Task: estimate the r²SCAN with spin–orbit coupling result for conduction-band electrons in antimonselite (diantimony triselenide) (remark: The undoped crystal's own electrons and holes change the coefficient by 10 μV/K or more up to 10¹⁸ per cm³ at 900 K, and the second set's often at heavier doping and lower temperature too. Those values hang on the gap, and on giving electrons and holes the same relaxation time. r2SCAN usually makes a gap too narrow. HSE06 gives these bands a gap of 1.31 eV).
Answer: thermopower S with 1e+18 carriers/cm³ at 900 K -565 μV/K, thermopower S with 1e+19 carriers/cm³ at 900 K -442 μV/K, thermopower S with 1e+20 carriers/cm³ at 900 K -248 μV/K and thermopower S with 1e+21 carriers/cm³ at 900 K -84 μV/K

Q: What does HSE06 with spin–orbit coupling give for conduction-band electrons in LaY2N3 (#12)?
A: The thermopower S with 1e+18 carriers/cm³ at 900 K is -567 μV/K, the thermopower S with 1e+19 carriers/cm³ at 900 K is -395 μV/K, the thermopower S with 1e+20 carriers/cm³ at 900 K is -206 μV/K and the thermopower S with 1e+21 carriers/cm³ at 900 K is -65 μV/K.